{"compound": "L11 NiCu", "system": "uniaxially strained by -1.6% along [1-100]", "method": "DFT-LDA", "remark": "doubtful", "DOS near E_F (about ±0.2 eV) [states/eV per atom]": 0.788, "uniaxial stress (+ tensile, − compressive) [GPa]": -4.307}
{"compound": "VO2 (vanadium dioxide)", "space_group": "I41/amd", "method": "GGA-PBE", "DOS near E_F (about ±0.2 eV) [states/eV per atom]": 0.671, "spin polarization P close to the Fermi level [%]": 99.00, "maximum spin magnetic moment on a single atom [Bohr magnetons]": 1.081}